clean W(110), reaction Ru(tmm)(CO)3 → Ru(tmm)(CO)2* + CO* (Ru(tmm)(CO)3 = tricarbonyl(trimethylenemethane)ruthenium) at a full inhibitor layer of (dimethylamino)trimethylsilane (bound by SiMe3(NMe2) → SiC5H14N* + ½ H2; 2.0 per nm²), 1.48 nm² cell, gas at 10 Pa by transition-state theory on r2SCAN+rVV10 (remark: not checked against measurements; from a constrained structure, not a true saddle; the inhibitors move aside, over an unknown barrier; the rate leaves out the wait in a deeper state, so may be far too fast; the top may be a constrained point on the way into the layer; with estimated vibrations) -> lg(r_net / s⁻¹) per site, competing pathways excluded, T = 150 °C -14.9, lg(r_net / s⁻¹) per site, competing pathways excluded, T = 250 °C -12.4, lg(r_net / s⁻¹) per site, competing pathways excluded, T = 350 °C -10.6
amorphous SiO2 with 4.1 OH/nm², reaction OH* + BuSH → SBu* + H2O (BuSH = butanethiol), 1.45 nm² cell, gas at 10 Pa by transition-state theory on rev-vdW-DF2//r2SCAN+rVV10 (remark: this method missed its lab check on sticking probabilities; one patch of a glass that a learned potential made; the slab has a lower form) -> lg(r_net / s⁻¹) per site, competing pathways excluded, T = 150 °C -9.6, lg(r_net / s⁻¹) per site, competing pathways excluded, T = 250 °C -8.1, lg(r_net / s⁻¹) per site, competing pathways excluded, T = 350 °C -7.0, lg(r_net / s⁻¹) per site, competing pathways excluded, T = 450 °C -6.2